According to r2SCAN molecular dynamics, the recoil ejection of SiCl3 from the surface of Si(111) surface capped with one H per outermost atom and then modified by adding HCl at an areal density of 5.2 nm⁻² (kick along the outward normal to the group SiCl3 as a whole, which has 1 Si-Si bond to the surface and whose Si lies 1.72 Å below the highest atom, 1.15 nm² cell at 0 K, one trajectory after a recoil of 6.102 eV, the departing fragment being the kicked atoms with any ligands that hung on them, less any that have broken away) has a rise of the departing fragment (at 18.39 fs) of 0.54 Å, a rise of the departing fragment (at 35.99 fs) of 1.02 Å, a rise of the departing fragment (at 55.79 fs) of 1.52 Å, a rise of the departing fragment (at 77.79 fs) of 2.02 Å, a rise of the departing fragment (at 104.19 fs) of 2.52 Å and a rise of the departing fragment (at 137.19 fs) of 3.01 Å.
According to PBE0-D3(BJ)//ωB97X-D3(BJ), the gas-phase ligand exchange IrCl3 + SiH(CH3)3 → IrHCl2 + SiCl(CH3)3 (remark: not checked against measurements; strong spin-orbit coupling is left out) has a reaction enthalpy at 298 K of -136.4 kJ/mol.
At the HISS + one-dimensional multiphonon theory with HSE06 coupling level, a C-for-O substitution (CO) in ordered Hf<sub>0.5</sub>Zr<sub>0.5</sub>O<sub>2</sub> (Pc, No. 7) (on the O sublattice with 2 Hf and 2 Zr neighbours, average bond length 2.19 Å, total magnetization 0 μB for q = +4 and 1 μB for q = +3, in a metastable structure at q = +4) (remark: it has rearranged away from the named sites; from an extrapolated curve; other routes probably dominate; such values missed their lab check badly, and real capture can be far faster) shows a direct multiphonon capture cross-section at 300 K (electron capture at charge +4) of 3.7e-20 cm².
According to LAK on r2SCAN geometries, an O atom (bonded to 3 In and 1 Zn; 2.65 Å from the defect) at an O vacancy with one H 4.1 Å away (charge +1; as H on metal; the missing O was bonded to 4 In; the metals nearest to the vacant site are In at 2.2 Å, In at 2.3 Å, In at 2.5 Å, In at 2.7 Å and Zn at 2.9 Å) in amorphous oxide of In and Zn in the atomic ratio 5:1 (remark: such values missed their lab check; a learned potential made the glass) has a quadrupole coupling C_Q of ¹⁷O of -1.75 MHz.
According to harmonic transition-state theory on rev-vdW-DF2, the SiH<sub>2</sub>I<sub>2</sub>* → SiH<sub>2</sub>I* + I* step on IrSi(011) with Si termination, axes b < a < c, and 19.1 Ir per nm² preadsorbed (surface cell area 1.57 nm²) (remark: this method missed its lab check on clean surfaces' barriers; the surface itself rearranges; an adsorbed state may be short-lived; the saddle is mainly another motion than the bond's breaking) has a log10 of the backward rate constant in s⁻¹ (300 °C, per site at unit coverages) of -6.8.
At the optB86b-vdW level, a bilayer of α-In2Se3-type Al2Se3 (fourfold side down) on α-In2Se3-type Al2Se3 (fourfold side up) sliding from AcBbA BaAcB to AcBbA CbBaC stacking (site letters run upward through the stack, cations lowercase and anions uppercase) (remark: not checked against measurements; sensitive to the choice of valence shells; a change to the β form may be easier than sliding) shows a sliding barrier (out of AcBbA CbBaC stacking) of 16.05 meV per unit cell, a sliding barrier per area (out of AcBbA CbBaC stacking) of 1.310 meV/Å² and a sliding barrier (out of AcBbA BaAcB stacking) of 12.19 meV per unit cell.
At the rev-vdW-DF2//r2SCAN+rVV10 level, the reaction O-Ta(NtBu)(NEt2)2* + H2O → O-Ta(NtBu)(NEt2)(OH)* + HNEt2 (co-reactant's ligand exchange; following O-H* + Ta(NtBu)(NEt2)3 → O-Ta(NtBu)(NEt2)2* + HNEt2; the grafted Ta is bonded to one O of the surface) on non-crystalline Ta<sub>2</sub>O<sub>5</sub> with 4.7 surface OH per nm² (1.27 nm² surface cell) (remark: r2SCAN+rVV10 missed its lab check on barriers; one patch of a glass that a learned potential made; the starting surface has a lower form) shows an activation barrier (from the adsorbed state) of 0.33 eV, a transition-state energy (relative to the separated reactants) of -0.36 eV, a reverse barrier (from the adsorbed products) of 0.75 eV and an overall barrier (largest rise from any state to a later one, desorption included) of 0.73 eV.
According to LAK on r2SCAN geometries, a Ga atom (with a share of the trapped electrons; neighbours O at 1.93, 1.99, 2.00 and 2.01 Å; nearest metal Ga at 2.54 Å; 2.54 Å from the defect) at interstitial H (charge -1; as a hydroxyl; nearest metals Ga at 2.4 Å, Ga at 2.5 Å, Ga at 2.7 Å, Ga at 2.7 Å and Ga at 2.8 Å) in Ga<sub>2</sub>O<sub>3</sub> with an amorphous structure (remark: such values missed their lab check; a learned potential made the glass; metals trap two of the electrons) has a quadrupole coupling C_Q of ⁷¹Ga of 22.5 MHz and a field-gradient asymmetry η of 0.75.
According to RPBE + harmonic transition-state theory on rescaled rev-vdW-DF2 geometries and vibrations, C diffusion away from the bulk at the Sc-terminated ScSi(010) surface (lattice axes ordered c < a < b, 1.7 C/nm², outward from the preferred site in the top 2.15 Å to the preferred surface site) (remark: not checked against measurements; a host atom moved far off its site; run without spin, though it may be magnetic) has a log10 of the rate constant in s⁻¹ (200 °C) of -0.2, a log10 of the rate constant in s⁻¹ (300 °C) of 2.0 and a log10 of the rate constant in s⁻¹ (400 °C) of 3.6.
At the ωB97X-D3(BJ) level, the transition state of the gas-phase protolysis ScCp2Cl + HCl → ScCpCl2 + CpH (on the S = 0 spin surface) shows a H-C distance (forming bond) of 1.45 Å and a H-C Mayer bond order (forming bond) of 0.34.
According to r2SCAN meta-GGA, interstitial Ar in WN (Pm-3m) (most stable site, Ar takes a site of N and pushes that atom out, Ar next to 4 W and 9 N, host N displaced off the lattice sites) has a shortest Ar-W distance of 2.37 Å, a shortest Ar-N distance of 2.73 Å and a distance of Ar from the nearest ideal N site (a vacated one) of 0.24 Å.
According to ωB97M-V/SMD//B3LYP-D4, aqueous-phase rupture of the Si–Ge linkage in Si(OH)<sub>3</sub>-GeH<sub>3</sub>, a cluster mimicking SiGe, by HF<sub>2</sub>⁻ in the presence of NH<sub>4</sub>⁺ (3 extra explicit H2O, [preassociated etchant] = 1 M, associative mechanism) (remark: this method missed its lab check) has an electronic energy of the reactant complex relative to the separated reactants of -53.6 kJ/mol, an electronic energy of the first transition state relative to the separated reactants (Si-F forms) of -25.6 kJ/mol, an electronic energy of the first intermediate relative to the separated reactants (adduct) of -37.4 kJ/mol, an electronic energy of the second transition state relative to the separated reactants (Si-Ge breaks) of -19.7 kJ/mol, an electronic energy of the second intermediate relative to the separated reactants (with the bond broken and a new group on the center) of -29.6 kJ/mol and an electronic energy of the third transition state relative to the separated reactants (2 H transfers) of -13.1 kJ/mol.
According to DFT (PBEsol), an isolated Re adatom on the bare AlN(10-10) surface (remark: the same calculation in r2SCAN+rVV10 missed its lab check on metal adatoms; functionals disagree on its spin) has an adsorption energy from the free atom (negative if bound) of -3.406 eV.
At the HSE06 hybrid DFT level, La on Al's site near the interface of amorphous Al2O3 on amorphous InGa3Zn2O8 (0.4 Å into the amorphous InGa3Zn2O8 from interface 1, at a site bonded to 5 O) (remark: one site in one model; includes a wider rearrangement of the stack; involves a charge at which the stack's own anions bond to each other; not converged with the cell's size; includes rebonding) shows a mass-weighted displacement ΔQ between the charge states (+2/0) of 24.0 amu^½ Å.
At the harmonic transition-state theory on r2SCAN+rVV10//rev-vdW-DF2 level, the reaction CH3* → CH2* + H* on Si-terminated PtSi(011) (axes b < a < c) precovered with 15.8 Si per nm² (1.58 nm² cell) (remark: the same calculation in rev-vdW-DF2 missed its lab check on clean surfaces' barriers; the surface itself rearranges; the layer rearranges into a lower form than its reference; the barrier may be too high, as the path starts above the reactants' lowest state; the search may have missed a lower arrangement of the layer) shows a log10 of the forward rate constant in s⁻¹ (200 °C) of -11.1, a log10 of the forward rate constant in s⁻¹ (300 °C) of -7.0 and a log10 of the forward rate constant in s⁻¹ (400 °C) of -4.1.
At the HSE06 ΔSCF on r2SCAN geometries level, a Ti-for-Mg substitution adjacent to a Li-for-Mg substitution (TiMg–LiMg) in magnesium monoxide (Fm-3m, No. 225) (charge +1, atom: Ti with 6 O at 1.93 to 2.06 Å, part of the defect) (remark: such values missed their lab check, which had only other elements) shows a core-level Ti 2p binding-energy shift (relative to Ti on Mg's site at charge +2) of -0.50 eV.